Calculated properties

PBEsol ΔSCF on r2SCAN+rVV10 geometries predicts that a surface Hf atom (bonded to 6 O, and to Cl of the adsorbate; 1.6 Å below the adsorbate-free surface's top heavy atom; one of 2 alike) beside the adsorbed product of the step O-H* + SiCl4 → O-SiCl3* + HCl on OH-terminated m-HfO2(-111) (terminal OH: 2.3 nm⁻², bridging OH: 2.3 nm⁻²) (adsorbed at a surface density of 0.76 × 10¹⁴ per cm²) (remark: its lab check passed, but had no case like this; the product may have lower forms; less sure for a transition metal in a compound) has a hafnium 4f7/2 core-electron binding energy shift (ΔCEBE) from the same level in the substrate of 0.22 eV.
PBEsol ΔSCF on r2SCAN+rVV10 geometries predicts that a Hf atom (in C6H20Hf2N3O3; bonded to 2 O and 3 N) of the adsorbed product of the step Hf-O-H* + Hf(NMe2)4 → Hf-O-Hf(NMe2)3* + HNMe2 (earlier: HfCl4 binds at O-H and loses Cl as HCl, then H2O replaces the grafted group's Cl with OH, releasing HCl (three times)) on α-cristobalite SiO2(101) with 4.9 single silanols per nm² (coverage 0.61 per nm²) (remark: not checked against measurements; the product may have lower forms; less sure for a transition metal in a compound) has a Hf 4f7/2 binding energy shift relative to Hf bonded to 4 N in gas-phase Hf(NMe2)4 of 0.51 eV.
HSE06 ΔSCF on r2SCAN+rVV10 geometries gives a Hf atom (in Cl3Hf; bonded to 3 Cl, and to 2 O of the surface) of the adsorbed product of the step O-H* + HfCl4 → O-HfCl3* + HCl on hydroxylated anatase TiO2(001) at a terminal OH coverage of 4.7 nm⁻² (adsorbed at a surface density of 0.78 × 10¹⁴ per cm²) (remark: not checked against measurements; the real surface's full reconstruction is left out; the product may have lower forms; less sure for a transition metal in a compound) a Hf 4f7/2 core-level shift with respect to Hf bound to 4 Cl atoms in gaseous HfCl4 of -1.89 eV.